First-principles data

formula & symmetry & method & remark & formation energy referenced to the P4/mmm phases of ScCo₂NiC and LaCo₂NiC [meV atom⁻¹] \\
\hline
LaScCo₄Ni₂C₂ & I4/mmm, tetragonal & r2SCAN & doubtful: the cell and its end members may not have kept one structure & 27.46 \\